Calculated properties

compound, case, theory, remark, result
"p(2×1)-O/Mo(110) (0.5 ML, threefold hollow)", "C atom (bonded to H, O and C, and to Mo of the surface) of intact adsorbed benzaldehyde, coverage 0.89 per nm²", r2SCAN+rVV10, -, bond length C-H 1.09 Å; bond length C-O 1.41 Å; bond length C-C 1.48 Å; bond length C-Mo (to the surface) 2.25 Å; height above the adsorbate-free surface's top heavy atom 0.9 Å
pristine TiN (100) facet, "C atom (bonded to 2 H, C and Ga, and to Ti of the surface; one of 2 alike) of intact adsorbed GaEt3, coverage 0.86 per nm²", r2SCAN+rVV10, -, bond length C-H 1.10 Å; bond length C-C 1.53 Å; bond length C-Ga 2.03 Å; bond length C-Ti (to the surface) 2.72 Å; height above the adsorbate-free surface's top heavy atom 2.6 Å
clean m-ZrO2(-111), "C atom (bonded to 2 H, O and C) of intact adsorbed EtOH, coverage 0.75 per nm²", r2SCAN+rVV10, -, bond length C-H 1.09 Å; bond length C-O 1.43 Å; bond length C-C 1.51 Å; height above the adsorbate-free surface's top heavy atom 1.9 Å
amorphous SiO2 with 4.1 OH groups/nm², "C atom (in C6H16NSi; bonded to H, N and 2 C; one of 2 alike) of reacted SiH3(NiPr2) (split into C6H16NSi (on O) and H (on Si)), coverage 0.69 per nm²", r2SCAN+rVV10, "one small patch, and a learned potential made the glass; the surface is metastable, as it has a lower form; other products may be lower", bond length C-H 1.10 Å; bond length C-N 1.50 Å; shortest bond length C-C 1.52 Å; longest bond length C-C 1.53 Å; height above the adsorbate-free surface's top heavy atom 0.0 Å
pristine RuAl (110) facet, "C atom (bonded to H and 2 C; one of 2 alike) of intact adsorbed NiCp2, coverage 1.00 per nm²", r2SCAN+rVV10, "partly dissociated, with a bond stretched by over 18%", bond length C-H 1.09 Å; shortest bond length C-C 1.38 Å; longest bond length C-C 1.48 Å; height above the adsorbate-free surface's top heavy atom 2.4 Å
"(2×1)-reconstructed Si(100) surface with one Si–OH and one Si–H per dimer, all Si–OH on the same side of the row", "C atom (in C4H8O; bonded to 2 H and 2 C; one of 2 alike) of reacted butanal (inserted into a surface Si-Si bond), coverage 0.85 per nm²", r2SCAN+rVV10, other products may be lower, bond length C-H 1.09 Å; shortest bond length C-C 1.52 Å; longest bond length C-C 1.53 Å; height above the adsorbate-free surface's top heavy atom 2.4 Å
amorphous InGaZnO4 with 6.9 OH groups/nm², "C atom (bonded to H, 2 C and Mg; C-C 1.42 Å, C-Mg 2.34 Å; one of 5 alike) of intact adsorbed MgCp2, coverage 0.86 per nm²", r2SCAN+rVV10, "one small patch, and a learned potential made the glass; the surface is metastable, as it has a lower form; partly dissociated, with a bond stretched by over 18%; a bond of the surface opens", bond length C-H 1.08 Å; height above the adsorbate-free surface's top heavy atom 2.4 Å
clean NiSi(010) slab (Miller indices referred to the Pnma cell with b shortest), "C atom (bonded to 3 H and Zn) of intact adsorbed ZnMe2, coverage 0.89 per nm²", r2SCAN+rVV10, "the thin slab distorts; the surface is metastable, as it has a lower form; at best metastable, as a reacted form is lower", bond length C-H 1.09 Å; bond length C-Zn 2.00 Å; height above the adsorbate-free surface's top heavy atom 2.7 Å